BaSrGa6Al2 in P4mm, 1 + 1 superlattice
functional: MACE-MPA-0 (machine-learned potential)
compression modulus: 46 GPa

Fe3Pt4Ni in I4/mmm
functional: EAM (force field)
compression modulus: 212 GPa

TiBrClI2 in Cmmm, 1/1 SL
functional: PET-OMat-S+D3(BJ) (machine-learned potential)
compression modulus: 16 GPa

Ti4ZnRh in P4/nmm, 2 + 2 superlattice
functional: PET-MAD-S 1.6 (machine-learned potential)
compression modulus: 124 GPa

Ba2ScBiN6 in P4/mmm, 1/1 SL
functional: PET-MAD-S 1.6 (machine-learned potential)
compression modulus: 111 GPa

MnPtNi6 in P4/mmm, 1/1 SL
functional: r2SCAN meta-GGA
remark: doubtful
compression modulus: 203 GPa

Sr3Ca3SeTeS4 in C2, 2/2 SL
functional: PET-OMat-S (machine-learned potential)
compression modulus: 46 GPa

BaCa2SnO in P4/mmm
functional: MACE-MPA-0+D3(BJ) (machine-learned potential)
compression modulus: 52 GPa

LuScNi2Al4 in Amm2, 1 + 1 superlattice
functional: SevenNet-l3i5 (machine-learned potential)
compression modulus: 98 GPa

GdLuO3 in P3m1, 1/1 SL
functional: r2SCAN meta-GGA
compression modulus: 153 GPa

Au2Ga in I4/mmm
functional: DFT (PBEsol)
compression modulus: 129 GPa

HfNbSi2C4 in Pm, 1/1 SL
functional: PET-MAD-S 1.6 (machine-learned potential)
compression modulus: 172 GPa

ordered Ta0.5Nb0.5N in Pmma, 1/1 SL
functional: DFT (PBEsol)
compression modulus: 353 GPa

PbMgSeTe in P6_3mc
functional: PET-OMat-S (machine-learned potential)
compression modulus: 27 GPa

ordered Hf1.5Ti1.5Au in Pmmm, 1/1 SL
functional: PET-OMat-S (machine-learned potential)
compression modulus: 118 GPa

HfZrCdC in Amm2, 1/1 SL
functional: PET-OMat-S (machine-learned potential)
compression modulus: 112 GPa

Ti3NbCu2 in P4/mmm
functional: PET-OMat-S (machine-learned potential)
compression modulus: 122 GPa

Co3Ru3Al5Ge in Cmm2, 1/1 SL
functional: MACE-MPA-0 (machine-learned potential)
compression modulus: 196 GPa

Ti2Cu5Ni5 in Pmmm, 1/1 SL
functional: EAM (force field)
compression modulus: 120 GPa

VWB4 in Pmma, 2/2 SL
functional: PET-MAD-S 1.6 (machine-learned potential)
compression modulus: 252 GPa

ordered InSb0.5As0.5 in P4/mmm, 1/1 SL
functional: r2SCAN meta-GGA
compression modulus: 62 GPa

ZrWSe4 in R3m, 1/1 SL
functional: r2SCAN+rVV10
compression modulus: 44 GPa

LuScH2Br4 in P-3m1, 2 + 2 superlattice
functional: PET-OMAD-S+D3(BJ) (machine-learned potential)
compression modulus: 35 GPa

AlB2-type niobium diboride in P6/mmm
functional: PET-OMAD-S (machine-learned potential)
compression modulus: 253 GPa

Hf2TeSe in Pmc21
functional: MACE-MPA-0 (machine-learned potential)
remark: doubtful: it relaxed to a cell whose proportions differ from the given one's by over 8%
compression modulus: 92 GPa

Nb2W2C3 in C2/m
functional: PET-MAD-S 1.6 (machine-learned potential)
compression modulus: 283 GPa

ordered Zn0.5Cd0.5As2 in F222, 1/1 SL
functional: r2SCAN meta-GGA
compression modulus: 49 GPa

1T-PdSe2 in P-3m1
functional: r2SCAN+D3(BJ)
compression modulus: 62 GPa

PdGa in Pm-3m
functional: r2SCAN meta-GGA
compression modulus: 154 GPa

α-uranium disilicide
functional: PET-OMat-S (machine-learned potential)
compression modulus: 123 GPa

Rb2MnBr2Cl2 in I4/mmm, 1 + 1 superlattice
functional: r2SCAN meta-GGA
remark: not the ground state
compression modulus: 22 GPa

C15 Laves phase TaV2
functional: PET-MAD-S 1.6 (machine-learned potential)
compression modulus: 171 GPa
experiment: bulk modulus = 194 GPa (C15, 298 K)